Q: What does PBEsol give for CrTiN2 (#123)?
A: The volume per atom is 8.9 A^3/atom.

Q: What does r2SCAN give for a neutral tantalum vacancy defect (Va_Ta) in VTaC2 (#166) (28-atom cell)?
A: The DOS within ~0.4 eV of EF is 0.358 states/eV per atom.

Q: What does r2SCAN give for a sheet of ZrSnSe2Te2 (Pm) (2 layers)?
A: The DOS within ~0.2 eV of EF is 0.243 states/eV per atom.

Task: estimate the HSE06 result for neutral selenium on the molybdenum site (Se_Mo) (site 4 of 4) in ordered MoS0.25Se1.75 (#156) (36-atom cell).
Answer: calculated energy separation between the highest filled and lowest empty states 0.000 eV

Task: estimate the HSE06@PBE result for the (100) surface of BaTa2O6 (Pbam) (12.2 Å film).
Answer: calculated band gap Eg 4.56 eV
Experimentally, bulk BaTa2O6 (orthorhombic) has a band gap of 4.1 eV.

Task: estimate the PBEsol result for LaIrP (I41md).
Answer: volume per atom 20.1 A^3/atom

Task: estimate the r2SCAN+rVV10 result for TaHf5CN5 (#156).
Answer: DOS within ~0.4 eV of EF 0.269 states/eV per atom

Task: estimate the PBE result for the (111) surface plane of awaruite (Ni3Fe) (6.1 Å film).
Answer: net magnetization 1.24 μ_B/atom

Q: What does LDA give for a (100)-oriented CaPd2As2 surface (#139) (4.3 Å film)?
A: The DOS within ~0.2 eV of EF is 0.398 states/eV per atom.

Q: What does r2SCAN+D4 give for an isolated sheet of Sb2S3 (#166) (1 layer)?
A: The IP is 5.94 eV.

Q: What does HSE06@PBE give for LiCdPO4 (#5) (under +1.6% of biaxial strain in the (110) plane)?
A: The calculated widest gap in the density of states around EF is 4.757 eV and the calculated energy separation between the highest filled and lowest empty states is 4.757 eV.

Task: estimate the PBEsol result for the (100) surface of cubic GeTe (Fm-3m) (18.0 Å film) (remark: doubtful: the cells may differ in a second way, such as a distortion that only some of them made, so their differences needn't come from the stated change).
Answer: IP 4.33 eV

Q: What does PBEsol give for an isolated sheet of ordered Hf0.8Zr0.2S2?
A: The lattice constant a is 6.233 angstrom, the length of lattice vector b is 17.99 angstrom and the distance between the outermost atomic planes is 2.896 angstrom.

Task: estimate the PBE+D3(BJ) result for InGaSe2 (P63mc).
Answer: volume per atom 26.9 A^3/atom

Q: What does LAK give for a neutral Mg vacancy in MgZnO2 (R-3m) (under +2.4% of biaxial strain in the (0001) plane ({111} on the underlying cubic axes), 28-atom cell)?
A: The total spin moment per cell is 2 Bohr magnetons and the maximum spin magnetic moment on a single atom is 0.178 Bohr magnetons.

Q: What does PBEsol give for a (110)-oriented rock salt TaC surface (6.3 Å film)?
A: The surface formation energy is 3.65 J/m².
In the lab, TaC (phase not stated) shows a mean surface energy of 1.29 J/m² (1373 K).